[PBEsol] monoclinic Co2Ni2SiGe3 (Pm, #6), 1/1 SL: volume per atom = 13 Å³ per atom
[PBE+D3(BJ)] InGaSeTe, sheet, double layer, interlayer rotation 180°, Se at the Te top site: bilayer binding energy = 0.192 J m⁻²
[r2SCAN] tetragonal Ru4Zn2SnGe (P4/mmm, #123), 2/2 SL: density ρ = 10.60 g cm⁻³, average nearest-neighbor distance ⟨dNN⟩ = 2.623 angstrom, unit-cell parameter a = 3.064 angstrom, c = 24.25 angstrom, average bond length from Ge to its 8 closest atoms = 2.579 angstrom, average bond length from Sn to its 8 closest atoms = 2.705 angstrom
[r2SCAN] WTiO4 (Cmmm) (remark: doubtful: it includes the strain energy of another functional's geometry): enthalpy of formation = -2.6 eV atom⁻¹
[PBEsol] SnO2, sheet, two layers, turned 180°, O over O: computed E_gap = 2.3 eV
[PBEsol] hexagonal TiSiC2 (P6_3mc, #186): unit-cell parameter a = 3.174 angstrom, c = 10.65 angstrom, density ρ = 3.572 g cm⁻³, average nearest-neighbor distance ⟨dNN⟩ = 1.931 angstrom, average bond length from Ti to its 4 closest atoms = 2.012 angstrom
[r2SCAN] orthorhombic YMnCo (Imma, #74): magnetic moment per atom = 1.2 μB/atom
[rev-vdW-DF2] PbHgTe2, sheet, 2L, θ = 180°, Te atop Te (remark: doubtful): CBM depth below vacuum = 4.9 eV